Calculated properties

r2SCAN predicts that an O atom (bonded to 2 Ga and 1 Zn; 2.74 Å from the defect) at an O vacancy (charge 0; the missing O was bonded to 2 Ga and 1 Zn; nearest metals Ga at 1.5 Å, Ga at 1.6 Å, Zn at 1.6 Å, Zn at 3.7 Å and Ga at 3.8 Å) in amorphous Ga-Zn-O with Ga:Zn = 2:1 (remark: such values missed their lab check; a learned potential made the glass) has an electric quadrupole coupling constant C_Q of the O-17 nucleus of 4.02 MHz and an asymmetry parameter η of the electric field gradient tensor of 0.81.
LAK on r2SCAN geometries gives an O atom (bonded to 3 Ga; 2.37 Å from the defect) at an O vacancy holding two H (charge 0; as two H on metals; the missing O was bonded to 3 Ga; nearest metals Ga at 1.6 Å, Ga at 2.0 Å, Ga at 2.1 Å, Ga at 3.0 Å and Ga at 3.6 Å) in Ga2O3 in the amorphous state (remark: such values missed their lab check; a learned potential made the glass) an electric quadrupole coupling constant C_Q of the O-17 nucleus of 5.05 MHz.
r2SCAN predicts that an O atom (bonded to 1 In and 2 Ga at 1.84 to 2.12 Å) in amorphous In-Ga-O with In:Ga = 3:1 (sample 8, generated by quenching, no defect introduced) (remark: such values missed their lab check; a learned potential made the glass) has an electric quadrupole coupling constant C_Q of the O-17 nucleus of -5.60 MHz and an asymmetry parameter η of the electric field gradient tensor of 0.77.
HSE06 on r2SCAN geometries gives an O atom (bonded to 3 Ga at 1.82 to 1.96 Å) (the higher in coupling of 2 such) in amorphous In-Ga-O with In:Ga = 1:5 (sample 5, generated by quenching, no defect introduced) (remark: such values missed their lab check; a learned potential made the glass) an electric quadrupole coupling constant C_Q of the O-17 nucleus of 6.09 MHz.